GGA-PBEsol run on CuInSn2 in P4/mmm, No. 123, Ga_In, with 12.5% gallium (remark: doubtful: the k-mesh, or the interpolation on it, may be too coarse) finished: density of states within about 0.4 eV of the Fermi energy = 0.375 states/eV per atom
GGA-PBEsol run on Hf4Pt3Au in Pm, No. 6, Ni_Au, 1 of 4 replaced finished: density of states within about 0.4 eV of the Fermi energy = 0.669 states/eV per atom
GFN1-xTB (tight binding) run on Ge2Si5C in P3m1, No. 156 finished: density of states within about 0.4 eV of the Fermi energy = 0.170 states/eV per atom
r²SCAN run on quadruple perovskite YFe4Cu3O12 in Im-3, No. 204, Mn_Fe, 1 of 8 replaced (remark: doubtful) finished: density of states within about 0.4 eV of the Fermi energy = 0.144 states/eV per atom, spin polarization near EF = -0.85 %, M_tot per cell = 26.92 μB, maximum site-projected spin moment = 3.786 μB
GGA-PBEsol run on La2Ru3Co in R-3m finished: density of states within about 0.4 eV of the Fermi energy = 1.351 states/eV per atom, spin polarization near EF = -23.44 %, maximum site-projected spin moment = 0.869 μB
HSE run on Sr2Bi3 in Pnna, No. 52 finished: density of states within about 0.4 eV of the Fermi energy = 0.236 states/eV per atom
HSE run on HfNbIn in I4mm, No. 107, neutral Vac_In, 27-site supercell finished: density of states within about 0.4 eV of the Fermi energy = 0.593 states/eV per atom
r²SCAN run on MnNb2S6, nanosheet finished: density of states within about 0.4 eV of the Fermi energy = 0.231 states/eV per atom, spin polarization near EF = -38.16 %, maximum site-projected spin moment = 3.173 μB